crystal & space group & method & remark & E$_{form}$ [eV/atom] \\
\hline
MgAs2O6 & P42/mnm & DFT (PBE) & doubtful: it includes the strain energy of another functional's geometry & -1.30 \\
CdHgZnSe3 & C222 & DFT (PBEsol) & - & -0.46 \\
In$_2$BN$_3$ & P6$_3$mc & DFT (PBE) & doubtful: it includes the strain energy of another functional's geometry & 0.27 \\
Sc$_2$AlInN$_4$ & C2 & DFT (PBEsol) & - & -1.24 \\
TiTaSiGe & Pmmm & LAK & doubtful: it includes the strain energy of another functional's geometry & -0.25 \\
SrCaSn$_2$O$_6$ & P4/mmm & PW91 & doubtful: it includes the strain energy of another functional's geometry & -2.10 \\
defect chalcopyrite HgGa2Se4 & I-4 & DFT-LDA & - & -0.50 \\
GeIn$_3$SbSe$_7$ & P3m1 & rev-vdW-DF2 & - & -0.40 \\
Rb2K2Co3O5 & P-1 & PBE+U & - & -1.35 \\
In$_2$AsP & P$\bar{4}$m2 & r2SCAN+D3(BJ)-ATM & - & -0.36 \\
Ni3Fe & C2/m & PET-OMat-S (machine-learned potential) & - & -0.04 \\
W$_3$MoSe$_6$Te$_2$ & Pmm2 & PBE+D3(BJ) & - & -0.45 \\
Mg4SnSiO8 & F-43m & DFT (PBEsol) & - & -2.59 \\
cubic BaSnO$_3$ & - & DFT-LDA & doubtful: it includes the strain energy of another functional's geometry & -2.54 \\
TmAg2In & Fm-3m & r2SCAN+rVV10 & - & -0.31 \\
Pb$_2$OF$_5$ & C2/m & SevenNet-0 (machine-learned potential) & - & -1.81 \\
MnCuCoNi$_5$ & Pmmm & DFT (PBEsol) & - & 0.00 \\
SnGe5N8 & F-43m & PET-OMat-S (machine-learned potential) & - & 0.06 \\
TaWTe4 & P-6m2 & MACE-MPA-0 (machine-learned potential) & doubtful: it includes the strain energy of another functional's geometry & -0.23 \\
TiSn$_3$Te$_8$ & P$\bar{3}$m1 & PET-MAD-S 1.6 (machine-learned potential) & doubtful: it includes the strain energy of another functional's geometry & -0.26 \\
Co$_3$Ni$_2$Si$_{10}$ & I4/mmm & AM05 & doubtful: it includes the strain energy of another functional's geometry & -0.58 \\
PtNi3GeSi3 & Pm & SevenNet-l3i5 (machine-learned potential) & - & -0.51 \\
CdPb$_4$Se$_5$ & I$\bar{4}$m2 & DFT (PBEsol) & - & -0.32 \\
TiSiO4 & P2 & SevenNet-l3i5+D3(BJ) (machine-learned potential) & - & -2.87 \\
Nb$_3$Ge & Pm$\bar{3}$m & PET-MAD-S 1.6 (machine-learned potential) & - & -0.25 \\
TaNbSiGe & Pmm2 & PET-OMAD-S (machine-learned potential) & - & -0.34 \\
LaSb$_3$O$_8$ & Cm & MACE-MPA-0 (machine-learned potential) & - & -1.99 \\
SiGe$_7$ & P$\bar{4}$3m & r2SCAN meta-GGA & - & 0.01 \\
Hf$_2$TiVO$_8$ & Cmm2 & DFT (PBE) & doubtful: it includes the strain energy of another functional's geometry & -3.10 \\
Mo2SSe2Te & P3m1 & rev-vdW-DF2 & - & -0.63 \\
Al$_3$NPAs & P3m1 & DFT (PBE) & doubtful: it includes the strain energy of another functional's geometry & -0.49 \\
TiMn$_5$O$_8$ & C2/m & PBE+U & - & -2.32 \\